Calculated properties

compound; symmetry; functional; real dielectric function ε_1(633 nm); absorptive part ε_2 of the complex permittivity for 633 nm light
SrAgSn2; Cmcm; r²SCAN; 2.9; 12
ZrBi₃; Cmcm; r2SCAN+rVV10; 1.4; 30
Ag₇Al; P4/mmm; r²SCAN; -19; 3.7
Sr2AuZn2; C2/m; r²SCAN; -10; 8.2